Calculated properties

| crystal | symmetry | system | functional | remark | result |
|---|---|---|---|---|---|
| (010)-oriented triclinic RhBi2 surface | - | film thickness 12.8 Å | r2SCAN | - | surface energy 0.73 J m⁻² |
| TlCoF6 | R-3 | Zn substituting for Co, 1 in 4 | r2SCAN | doubtful: the cell's symmetry or starting geometry may have kept it from a lower structure | substitution energy -0.42 eV |
| Hf-Fe-In compound HfFeIn5 | Pmmm | neutral hafnium-on-iron antisite (Hf_Fe), supercell size: 28 atoms | r2SCAN | - | electronic density of states near the Fermi level (within about 0.4 eV) 0.453 states/eV per atom; spin polarisation near the Fermi level -8.46 %; cell spin magnetic moment 2.361 μ_B; maximum local spin moment 2.463 μ_B |
| LaRuSi2 | P21/m | (010) surface, 8.2 Å film | r2SCAN+SOC | - | electron work function 3.64 eV |
| VPtSe3Te | - | iodine incorporated on the selenium sublattice (I_Se) (site 3 of 3) in a sheet, I doping level: 8.33% | PBEsol | - | electronic density of states near the Fermi level (within about 0.4 eV) 0.449 states/eV per atom; spin polarisation near the Fermi level 29.58 %; cell spin magnetic moment 2.893 μ_B; maximum local spin moment 0.879 μ_B |
| (100)-oriented HfGe2BiO8 surface | I-4m2 | film thickness 10.2 Å | mBEEF | doubtful: it includes the strain energy of another functional's geometry | surface energy 0.66 J m⁻² |
| Ta2NbWS8 (tantalum niobium tungsten sulfide) | P-6m2 | neutral hydrogen interstitial defect (H_i), 36-atom supercell, elemental reference states | rVV10 | - | ΔE_f -0.46 eV |
| Ca4MnHgO6 (calcium manganese mercury oxide) | C2/m | - | HSE06 | doubtful: the cell and its end members may not have kept one structure | excess enthalpy over a mechanical mixture of Immm Ca2HgO3 and Immm Ca2MnO3 -5.216 meV/atom |
| ScIn2Te4 (scandium indium telluride) | Imma | - | PET-MAD-S 1.6 (machine-learned potential) | - | formation energy from the elements -0.78 eV/atom |
| InTe-II | - | iodine incorporated on the tellurium sublattice (I_Te), 1 of 16 replaced | LDA | doubtful: it includes the strain energy of another functional's geometry | substitution energy -0.16 eV |
| Ge10Si5C | P1 | neutral Si vacancy (site 3 of 5), 32-atom cell | r2SCAN | - | average outward displacement of the defect's nearest neighbors -0.161 Å; maximum host-atom displacement Δr_max 0.390 Å |
| U3O8 (uranium oxide) | Cmmm | (100) slab, film thickness 6.9 Å | r2SCAN | - | surface energy 0.59 J m⁻² |
| Fe6BGe2 | P-62m | - | PBEsol | - | incompressibility 199 GPa |
| C40 CrSi2 | P6222 | S substituting for Si, 1 in 18 | r2SCAN+rVV10 | doubtful: a missing or small moment may come from starting with too little spin, or none | theoretical E_LUMO − E_HOMO 0.000 eV |
| In2Ga4P3As3 | P-4m2 | neutral hydrogen interstitial defect (H_i), supercell size: 24 atoms | mBEEF | - | cell spin magnetic moment 1 μ_B; maximum local spin moment 0.228 μ_B |
| YNi4Sb2 | P42/mnm | neutral Sb-on-Y antisite, 28-atom cell, from the pure elements | r2SCAN | - | ΔE_f 4.47 eV |
| Li2ZnGeO4 | Pmn21 | neutral Ge vacancy, 32-atom cell | TASK | - | cell spin magnetic moment 3.994 μ_B; maximum local spin moment 0.767 μ_B |
| Ti2TaNbSe8 | Cm | - | PET-OMAD-S (machine-learned potential) | - | transverse elastic wave velocity in the polycrystal 2.214 km s⁻¹; Debye temperature Θ_D from the average sound velocity 253.6 K |
| Hf5Cr3Zn4N4 (hafnium chromium zinc nitride) | Cm | - | MACE-MPA-0 (machine-learned potential) | - | Debye temperature Θ_D from the average sound velocity 329.2 K |
| Pu-Pt compound Pu2Pt | Pnma | (001) slab, film thickness 9.2 Å | LDA | - | surface energy 1.36 J m⁻² |
| K3BiAs6Se12 | P-3 | neutral vacancy on the selenium sublattice (V_Se) (4-fold site), 44-atom supercell, elemental reference states | r2SCAN+D3(BJ)-ATM | doubtful: it includes the strain energy of another functional's geometry | ΔE_f 1.37 eV |
| La-Rh-Ag-In compound La3Rh2AgIn3 | P-62m | - | PET-MAD-S 1.6 (machine-learned potential) | - | elastic constant C44 41.53 GPa; ν_VRH 0.322; longitudinal sound velocity v_l (polycrystalline) 3.729 km s⁻¹; transverse elastic wave velocity in the polycrystal 1.911 km s⁻¹; Debye temperature Θ_D from the average sound velocity 221.4 K |
| Cs2SnBr2Cl2I2 | Fmmm | - | HSE06 | - | mean atomic volume 40.1 Å^3/atom |
| Mg-Rh-Al compound MgRh2Al | P4/mmm | (110) slab, film thickness 10.6 Å | HSE06 | - | electronic density of states near the Fermi level (within about 0.2 eV) 0.288 states/eV per atom |